Calculated properties

wurtzite SiC, started as wurtzite | PBE+D3(BJ) (remark: doubtful: it includes the strain energy of another functional's geometry) | total energy with respect to the P3m1 structure: 3.89 meV atom⁻¹